First-principles data

We ran r2SCAN meta-GGA on a (001) film of LuSn2 (about 8 Å thick, with Y for the outermost Lu) (remark: doubtful) and found that its density of states within about 0.2 eV of the Fermi energy is 0.434 states/eV per atom.